Computed values

Compound, Case, Method, Remark, Minimum O-Zr distance between adsorbate O and surface Zr [Å], "min. d(H···F), H-bond with the adsorbed molecule's O-H as the donor [Å]", Largest change in O-H bond length on adsorption [Å]
adsorbed OH on a fluorinated monoclinic ZrO2 (-111) surface carrying 18.0 F atoms per nm², molecularly adsorbed at 0.75 per nm², r2SCAN+rVV10, "the surface is metastable, as it has a lower form", 2.27, 1.65, 0.017